First-principles data

single Sr atom on a freestanding h-BN sheet, one layer thick, with one N atom removed, adatom arriving from the upper side, at its relaxed position by r2SCAN+rVV10 -> Bader partial charge of strontium 0.88 e, local magnetic moment on the Sr atom from Hirshfeld partitioning 0.80 μ_B, total magnetic moment 1 μ_B, shortest strontium–boron distance 2.74 angstrom, shortest strontium–nitrogen distance 2.79 angstrom
the reaction CHCC* → CH* + C2* on Si-terminated NiSi2(111) by r2SCAN+rVV10//rev-vdW-DF2 (remark: not checked against measurements) -> energy change of the surface reaction, each species adsorbed on its own 1.09 eV
bixbyite In2O3 (Ia-3), C on In's site, C2-symmetric In site, charge +1, C relaxed off the site, like an interstitial beside a vacancy by r2SCAN -> shortest C–O distance among the neighbors of C and of its initial site 1.27 angstrom, carbon–oxygen separation (2nd closest O atom neighbouring C or its initial position) 1.31 angstrom, d(C–O) for the 3rd closest O neighboring C or its starting site 1.32 angstrom, C–O distance (4th to 5th nearest O among the neighbors of C and of its initial site) 3.12 angstrom, C–O distance (6th nearest O among the neighbors of C and of its original site) 3.37 angstrom
amorphous Si₃N₄ film surface with NH₂ and NH site densities of 4.3 and 4.3 nm⁻², respectively, trichloro(cyclopentadienyl)hafnium adsorbed on a full inhibitor layer of acetic acid (bound by AcOH + NH2* → C2H3O2* + NH3; 4.3 per nm²), less one molecule per cell,, supercell area 1.16 nm², p_gas = 10 Pa by transition-state theory on r2SCAN+rVV10 (remark: not checked against measurements; one patch of a glass that a learned potential made; the slab has a lower form; with estimated vibrations) -> log10 θ_mol,eq (fractional, non-reactive) at 250 °C -1.4
Mg interstitial in a-TiO₂, q = +2 e, Fermi level in mid-gap, arithmetic mean over the global-minimum sites of the cells by PBEsol on r2SCAN geometries (remark: not checked against measurements; a learned potential made the glass) -> formation energy in the Mg-rich limit (bulk Mg reference) -5.18 eV, solution energy relative to a free Mg atom -6.89 eV
face-centered cubic Rh, Al_Rh–V_Rh complex, in the most stable geometry along its diffusion pathway by PBEsol (remark: a rival form or path lies close; this method missed its lab check) -> defect relaxation volume -4.5 Å³
non-crystalline InGaZnO₄ formed by cooling at 270 kelvin per picosecond, In atom (bonded to 5 O; 2.80 Å from the defect) at an O vacancy (charge 0; the missing O was bonded to 2 In, 1 Ga and 1 Zn; nearest metals Ga at 1.5 Å, Zn at 2.2 Å, In at 2.3 Å, In at 2.8 Å and Ga at 3.3 Å) by r2SCAN (remark: not checked against measurements; a learned potential made the glass; with the core hole its sign may differ) -> ΔEB(In 1s, initial state) with respect to the pristine-film In average 0.15 eV, initial-state chemical shift of the In 1s XPS binding energy from the same atom's defect-free value 0.45 eV
O vacancy in the vicinity of the a-InGa₃Zn₂O₈/a-HfO₂ interface, 0.9 Å into the amorphous HfO2 from interface 2, total charge +2, reaction: H in the O vacancy + H on a nearby anion → the vacancy + H2 by HISS + transition-state theory with a kT/h prefactor (remark: one path at one site in one model; not checked against measurements) -> log10 kf (kf in s⁻¹, ZPE-corrected) at 125 °C -10.9, log10 kf (kf in s⁻¹, ZPE-corrected) at 400 °C -0.9, log10 kr (s⁻¹, ZPE-corrected, T = 125 °C) 8.6, log10 kr (s⁻¹, ZPE-corrected, T = 400 °C) 10.6